| compound | symmetry | functional | remark | total energy with respect to the Pmm2 configuration with 100% unlike-atom pairs [meV/atom] |
|---|---|---|---|---|
| MgCu2ZnO4 | C2 | r2SCAN-L | doubtful: it includes the strain energy of another functional's geometry | 10.55 |